We ran AM05 on the (100) surface of FeCoPd (I4mm) (5.6 Å film) and found that its net magnetic moment is 1.7 μB/atom.
We ran DFT (PBEsol) on the (010) surface of FeNiB (Ima2) (10.0 Å film) and found that its net magnetic moment is 0.8 μB/atom.
When tetragonal YVSi2S2 (P4mm, No. 99) is calculated with DFT (r2SCAN), the net magnetic moment is 0.2 μB/atom.
We ran DFT (PBEsol) on the (110) tetragonal CrFeNiCu surface (P4mm, No. 99) (6.9 Å thick) (remark: doubtful) and found that its net magnetic moment is 0.7 μB/atom.